Calculated properties

Crystal, Space group, System, Method, Remark, Result
Al₂O₃ layer on the (0001) surface of Al₀.₂₅Ga₀.₇₅N, -, "O vacancy (charge +2; 3.0 Å into the amorphous Al2O3 from the interface at the Ga face (0001) of Al0.25Ga0.75N; nearest its centre are O at 2.0 Å, Al at 2.1 Å and O at 2.3 Å) in a stack", PBEsol on HSE06 geometries, atoms' shifts narrowly missed their lab check; one small model of the interface; the glass has partly ordered, "defect-induced initial-state O 1s core-level shift for one atom 2.0 Å from the defect center 0.87 eV; defect-induced initial-state Al 2p core-level shift for one atom 2.1 Å from the defect center 0.98 eV; defect-induced initial-state O 1s core-level shift for one atom 2.3 Å from the defect center 1.14 eV; initial-state Al 2p BE shift due to the defect for the atom with the 3rd highest of 3 distinct values 2.4 Å from its center 0.61 eV; change in Al 2p binding energy on introducing the defect (initial-state model, single-atom value, 2nd highest among 3 kinds of site 2.4 Å from the defect centre) 0.79 eV; change in Al 2p binding energy on introducing the defect (initial-state model, single-atom value, highest among 3 kinds of site 2.4 Å from the defect centre) 0.89 eV"
alpha-alumina, "R3̄c, No. 167", "complex formed by an O-site vacancy and La on the Al site, ground-state structure at each charge state q", DFT-HSE06, the supercell may bias an open shell's anisotropy; not checked against measurements, "ΔEf (q = +1, EF = E_VBM) at a hydrostatic volume change ΔV/V0 = -1.5% 336 meV; ΔEf (q = +1, EF = E_VBM) at a hydrostatic volume change ΔV/V0 = +1.5% -334 meV; E_form(ε_biax = -2%) − E_form(ε_biax = 0), (001) plane, q = +1, EF = EV 935 meV; E_form(ε_biax = +2%) − E_form(ε_biax = 0), (001) plane, q = +1, EF = EV -747 meV; E_form(ε = -1%) − E_form(ε = 0), uniaxial σ ∥ [100], q = +1, EF = EV, lowest-energy orientation 130 meV; E_form(ε = +1%) − E_form(ε = 0), uniaxial σ ∥ [100], q = +1, EF = EV, lowest-energy orientation -157 meV"
"Hf-doped GaAs (F-43m, 3.4×10²⁰ cm⁻³, 1.56% of Ga sites substituted)", -, "without spin-orbit coupling, periodic arrangement of neutral dopant atoms, undoped bulk r2SCAN cell dimensions", TASK on r2SCAN geometries, the same calculation in HSE06 missed its lab check, "calculated energy gap change due to doping, between the band edges of host character 0.067 eV"
wurtzite ZnO, P63mc, "Ag on Zn's site next to N on O's site, charge +2, spin 1, about Cs symmetry, nucleus: Zn with 4 O at 1.92 to 2.11 Å, 2.89 Å from the atom with the most spin, mean of 2 alike", r2SCAN on HSE06 geometries, the isotropic part lacks core polarization, ⁶⁷Zn isotropic hyperfine interaction A_iso 6.03 MHz; axial component (A∥ − A_iso)/2 of the ⁶⁷Zn hyperfine tensor 1.17 MHz
aqueous cleavage of the Si-Si bond of SiF₃-SiH₂PH₂ (a cluster model of phosphorus-doped silicon) by HF₂⁻, -, "3 additional explicit water molecules, 1 M etchant, associative mechanism", ωB97M-V/SMD//B3LYP-D4, this method missed its lab check, "ΔEel (separated reactants → INT1 adduct) -81.5 kJ mol⁻¹; ZPE-uncorrected electronic energy of TS2 relative to separated reactants, Si-F forming plus H transfer -62.7 kJ mol⁻¹; ΔEel(separated reactants → adduct IM2) -85.6 kJ mol⁻¹; electronic energy of the third transition state relative to the separated reactants (Si-Si breaks) -32.1 kJ/mol; electronic energy of the third intermediate relative to the separated reactants, with the bond broken and a new group on the center -42.5 kJ mol⁻¹; electronic energy of the fourth TS, with 2 H atoms transferred, relative to separated reactants -40.2 kJ mol⁻¹"
gaseous AsCl2(hmds)⁺, -, "doublet, cation of: (bis(trimethylsilyl)amino)dichloroarsine", ωB97X-D3(BJ), -, Hirshfeld spin population on the bis(trimethylsilyl)amido ligand 0.87
α-cristobalite SiO₂(101) with 4.9 F atoms per nm², -, "ligand transfer F* + ZrCl4 → Cl* + ZrFCl3, which hands Cl to a top Si atom (originally bonded to 3 O and 1 F), 1.63 nm² slab cell", r2SCAN+rVV10, -, "r(Cl–Si) for the newly formed bond, product 2.01 Å"
P-4m2 phase of GaAlAs₂ with selenium substituted for 3.12% of its arsenic atoms (6.8×10²⁰ dopants per cm³), -, "ordered alloy, neutral dopants in a periodic supercell, undoped r2SCAN lattice parameters, without SOC", DFT-r2SCAN, not checked against measurements, no. of mobile electrons per dopant atom 1
nitrided SiO₂ on the (0001) and (000-1) faces of 4H-SiC, -, Si atom (bonded to 3 O at 1.61 to 1.63 Å and 1 Si at 2.46 Å; 1.5 Å from the defect's centre; 3.6 Å into the amorphous SiO2 from the interface at the C face (000-1) of 4H-SiC) at an O vacancy (charge 0; 2.3 Å into the amorphous SiO2 from the interface at the C face (000-1) of 4H-SiC) in a stack, PBEsol ΔSCF on HSE06 geometries, atoms' shifts narrowly missed their lab check; one small model of the interface; the frozen core made Si's shifts 12% too large in test molecules, "Si 2p binding energy shift with respect to the same atom without the defect -0.81 eV; Si 2p core-level shift in the initial-state approximation, with respect to the same atom in the absence of the defect -0.12 eV; final-state (screening) contribution to the Si 2p binding energy shift relative to the same atom in the defect-free structure -0.69 eV"
antiferrodistortive strontium titanate, -, "Rh on the Ti site, total magnetic moment 1 μB for q = 0 and 0 μB for q = -1", HSE06 + one-dimensional multiphonon theory, "the carrier changes its orbital on the way; depends on the cell's size; may include a distortion of the host itself; such values missed their lab check badly, and real capture can be far faster", "electron trapping cross-section at 300 K, direct multiphonon mechanism, trap charge 0 before capture 1.9e-19 cm²; electron trapping cross-section at 150 K, direct multiphonon mechanism, trap charge 0 before capture 9.6e-20 cm²; electron trapping cross-section at 450 K, direct multiphonon mechanism, trap charge 0 before capture 5.7e-19 cm²; direct multiphonon electron capture coefficient at 300 K for the defect in charge state 0 2.2e-12 cm³/s; Ea of the electron capture cross section around 300 K, defect initially in charge state 0 0.05 eV"
MgO(111) surface carrying 13.1 bridging OH groups per nm², -, "band of the antisymmetric deformation of CH3 bonded to N (12 modes per cell) at the reacting site after the step O-H* + Hf(NMe2)4 → O-Hf(NMe2)3* + HNMe2, 0.9 nm² per periodic cell", rev-vdW-DF2, such values missed their lab check in r2SCAN+rVV10; the product may have lower forms, intensity-weighted band center in the harmonic approximation 1432 1/cm
Sn_In + F near the interface of amorphous HfO₂ on amorphous In₂O₃, -, "a-In₂O₃ side of interface 1, d = 0.3 Å", HISS, one site in one model; its depth differs with its charge; not checked against measurements, "binding energy Eb referenced to an isolated F atom, positive for a bound state, for the Fermi level at the conduction band minimum of amorphous In₂O₃ 4.03 eV"